Simulation summary

| crystal | space group | system | theory | mean outward relaxation of the nearest neighbours around the defect [Å] | max. displacement of host atoms [Å] |
|---|---|---|---|---|---|
| Ba2LaTi2O7 | I4/mmm | neutral O vacancy (site 2 of 3), 24-atom cell | r2SCAN | 0.087 | 0.087 |
| Ca2La3Sn3 | P63/mcm | neutral Ca vacancy, 32-atom cell | r2SCAN | 0.107 | 0.332 |
| triclinic In6Ga2P3As5 | P1 | neutral P-site vacancy (next to 2 Ga and 2 In), 32-atom cell | r2SCAN | -0.140 | 0.696 |
| hexagonal IrCo6Ni | P-6m2 | neutral Co-site vacancy (site 2 of 2), 24-atom cell | r2SCAN | -0.017 | 0.077 |